{"formula": "SmKTe₂", "sg": "R-3m, No. 166", "case": "antimony on the tellurium site", "xc": "the study of a defect (r²SCAN+rVV10, against HSE06's band edges, with one trapped carrier's self-interaction removed)", "defect formation energy at mid-gap under the most favorable growth conditions [eV]": 0.83}
{"formula": "ScSCl", "sg": "Pmmn, No. 59", "case": "magnesium on the scandium site", "xc": "the study of a defect (r²SCAN+rVV10, against HSE06's band edges)", "defect formation energy at mid-gap under the most favorable growth conditions [eV]": 0.53}